Calculated properties

Compound  Space group  Theory  Largest site-resolved magnetic moment [μB]  Magnetization [T]  Spin polarization ratio at the Fermi energy (absolute value) [%]  Energy advantage of parallel spin alignment over the best alternative arrangement [meV per magnetic atom]
ThMnGe2  #63  r2SCAN meta-GGA  3.60  0.00  0.0  -102
TlCuMn2Te4  #74  r²SCAN+rVV10  4.33  0.44  62  5